According to r²SCAN, Gd2MnNi2 (space group Immm) has a density of states within about 0.2 eV of the Fermi energy of 0.816 states/eV per atom, a spin polarization near the Fermi level of 28.63 %, a Hill-averaged shear modulus GH of 19.44 GPa, an E_Hill of 53.94 GPa, a largest local spin magnetic moment μ_spin of 7.404 μB and a Poisson's ratio (Hill) of 0.387. According to SCAN+rVV10, La₅ScIn₂N₂ (space group No. 139) has a density of states within about 0.2 eV of the Fermi energy of 0.499 states/eV per atom. According to LDA, CrB-type YSi (space group No. 63) has a density of states within about 0.2 eV of the Fermi energy of 0.533 states/eV per atom and a Fermi velocity averaged over the Fermi surface of 4.289 10⁵ m/s. At the TM level, Ti₂AgAl₃ (space group No. 65) (+1.5% biaxial strain in the (010) plane) shows a density of states within about 0.2 eV of the Fermi energy of 0.504 states/eV per atom, an energy difference ΔE with respect to the unstrained lattice of 3.907 meV atom⁻¹ and an average in-plane stress (tensile positive) of 2.952 GPa. According to vdW-DF-cx, Au₃Ni (space group No. 194) has a density of states within about 0.2 eV of the Fermi energy of 0.654 states/eV per atom. According to PBEsol, TiOs₂Ge (space group No. 225) has a density of states within about 0.2 eV of the Fermi energy of 0.054 states/eV per atom, a Hill-averaged shear modulus GH of 124.6 GPa, an E_Hill of 325.1 GPa, a single-crystal elastic constant C11 of 462.6 GPa, a single-crystal elastic constant C12 of 185.4 GPa and a single-crystal elastic constant C44 of 116.0 GPa. At the vdW-DF-cx level, Ti₂WB₂ (space group No. 127) shows a density of states within about 0.2 eV of the Fermi energy of 0.456 states/eV per atom. At the r2SCAN+SOC level, η-AuSn4 (space group Ccce) (+0.8% uniaxial strain along [001]) shows a density of states within about 0.2 eV of the Fermi energy of 0.413 states/eV per atom, an energy difference ΔE with respect to the unstrained lattice of 0.371 meV atom⁻¹ and a uniaxial stress σ (positive in tension) of 0.589 GPa. At the HSE06 level, Be₂Ta (space group No. 191) shows a density of states within about 0.2 eV of the Fermi energy of 0.244 states/eV per atom and a Fermi velocity averaged over the Fermi surface of 6.958 10⁵ m/s. According to vdW-DF, NbMn (space group Pm-3m) has a density of states within about 0.2 eV of the Fermi energy of 0.357 states/eV per atom, a Fermi velocity averaged over the Fermi surface of 6.112 10⁵ m/s, a Hill-averaged shear modulus GH of 83.81 GPa, an E_Hill of 221.2 GPa, a single-crystal elastic constant C11 of 387.1 GPa and a single-crystal elastic constant C12 of 112.8 GPa. At the PBEsol level, MgScCu2 (space group P63/mmc) shows a density of states within about 0.2 eV of the Fermi energy of 0.748 states/eV per atom, a Hill-averaged shear modulus GH of 35.87 GPa, an E_Hill of 94.71 GPa, a single-crystal elastic constant C11 of 133.1 GPa, a single-crystal elastic constant C12 of 68.54 GPa and a single-crystal elastic constant C13 of 55.84 GPa. At the PBEsol level, RuPd₅ (space group No. 189) (+1.5% uniaxial strain along [11-20]) shows a density of states within about 0.2 eV of the Fermi energy of 1.882 states/eV per atom, an energy difference ΔE with respect to the unstrained lattice of 2.037 meV atom⁻¹ and a uniaxial stress σ (positive in tension) of 3.024 GPa. At the MN15-L level, Pd₂Si (space group No. 129) shows a density of states within about 0.2 eV of the Fermi energy of 0.124 states/eV per atom. At the r2SCAN+rVV10 level, Fe₂CoGe (space group No. 123) (+0.5% biaxial strain in the (100) plane) shows a density of states within about 0.2 eV of the Fermi energy of 0.657 states/eV per atom, a Fermi velocity averaged over the Fermi surface of 4.162 10⁵ m/s, a spin polarization near the Fermi level of -46.79 %, a largest local spin magnetic moment μ_spin of 2.887 μB, an energy difference ΔE with respect to the unstrained lattice of 0.311 meV atom⁻¹ and an average in-plane stress (tensile positive) of 0.829 GPa. At the r²SCAN level, CoAgTe₄ (space group No. 10) (at 1.5 GPa) shows a density of states within about 0.2 eV of the Fermi energy of 0.424 states/eV per atom. According to MS2, Sc₂SiGe (space group No. 38) (+3.38% shear strain between [010] and [001]) has a density of states within about 0.2 eV of the Fermi energy of 0.482 states/eV per atom and a Fermi velocity averaged over the Fermi surface of 4.675 10⁵ m/s. At the AM05 level, SrFeF₆ (space group No. 148) (remark: doubtful: the average over energy may be far from the value at the Fermi level itself, and can even change the other way) shows a density of states within about 0.2 eV of the Fermi energy of 0.978 states/eV per atom. At the PBEsol level, HfTi₂N₂ (space group No. 71) (at 5 GPa) shows a density of states within about 0.2 eV of the Fermi energy of 0.384 states/eV per atom. At the WC level, Ca₂Pd₃Au (space group No. 166) shows a density of states within about 0.2 eV of the Fermi energy of 0.460 states/eV per atom. At the LDA level, InBNAs (space group No. 160) shows a density of states within about 0.2 eV of the Fermi energy of 0.174 states/eV per atom. At the PBEsol level, NbTi2Mo5 (space group I4/mmm) shows a density of states within about 0.2 eV of the Fermi energy of 1.009 states/eV per atom, a Hill-averaged shear modulus GH of 59.89 GPa, an E_Hill of 164.9 GPa, a single-crystal elastic constant C11 of 352.1 GPa, a single-crystal elastic constant C12 of 155.9 GPa and a single-crystal elastic constant C13 of 159.3 GPa. At the PBEsol level, RuAgZnSn (space group No. 216) (on the lattice of RuRhZnSn) shows a density of states within about 0.2 eV of the Fermi energy of 0.515 states/eV per atom and a Fermi velocity averaged over the Fermi surface of 6.182 10⁵ m/s. At the PBEsol level, ZrAl₇ (space group No. 225) (remark: doubtful) shows a density of states within about 0.2 eV of the Fermi energy of 0.586 states/eV per atom. According to PBEsol, PdNiSn4 (space group R-3m) (on the lattice of CoNiSn4) has a density of states within about 0.2 eV of the Fermi energy of 0.361 states/eV per atom. At the PBEsol level, InAu₂Sb (space group No. 6) shows a density of states within about 0.2 eV of the Fermi energy of 0.393 states/eV per atom and a Fermi velocity averaged over the Fermi surface of 9.046 10⁵ m/s. At the HSE06 level, Y₄ZrAl₅ (space group No. 123) shows a density of states within about 0.2 eV of the Fermi energy of 0.469 states/eV per atom. According to HSEsol+SOC, ScYPt₂ (space group No. 123) has a density of states within about 0.2 eV of the Fermi energy of 0.452 states/eV per atom and a Fermi velocity averaged over the Fermi surface of 7.648 10⁵ m/s. According to r2SCAN+D3(BJ), Hf₃S₂Se₂Te₂ (space group No. 156) (-2.25% biaxial strain in the (0001) plane, other dimensions held) has a density of states within about 0.2 eV of the Fermi energy of 0.205 states/eV per atom, an energy difference ΔE with respect to the unstrained lattice of 11.51 meV atom⁻¹ and an average in-plane stress (tensile positive) of -3.156 GPa. According to PBEsol, LaCu₂Al (space group No. 194) has a density of states within about 0.2 eV of the Fermi energy of 0.869 states/eV per atom, a Hill-averaged shear modulus GH of 23.46 GPa, an E_Hill of 63.98 GPa, a single-crystal elastic constant C11 of 152.8 GPa, a single-crystal elastic constant C12 of 59.71 GPa and a single-crystal elastic constant C13 of 55.43 GPa. At the SCAN+rVV10 level, 1T-TiTe₂ (space group No. 164) (+1.5% shear strain between [1-100] and [11-20]) shows a density of states within about 0.2 eV of the Fermi energy of 0.431 states/eV per atom, a Fermi velocity averaged over the Fermi surface of 4.098 10⁵ m/s, an energy difference ΔE with respect to the unstrained lattice of 0.388 meV atom⁻¹ and a shearing stress of 0.333 GPa. According to r2SCAN+SOC, W₃Te (space group No. 223) has a density of states within about 0.2 eV of the Fermi energy of 0.611 states/eV per atom. According to PBEsol, WIrCuAl₃ (space group No. 10) has a density of states within about 0.2 eV of the Fermi energy of 0.577 states/eV per atom, a Hill-averaged shear modulus GH of 50.99 GPa, an E_Hill of 135.7 GPa, a direction-averaged Drude plasma frequency of 4.064 eV, a direction-averaged ρλ of 14.16 10⁻¹⁶ Ω m² and a Poisson's ratio (Hill) of 0.331.